According to MACE-MPA-0 (machine-learned potential), LaSc3As2P2 (Cmmm) (1 + 1 superlattice) has a compression modulus of 83 GPa.
At the HSE06 hybrid DFT level, TiCr2 (Fd-3m) shows a compression modulus of 231 GPa. Measurements on TiCr2 (C14, P63/mmc) find a bulk modulus of 159 GPa.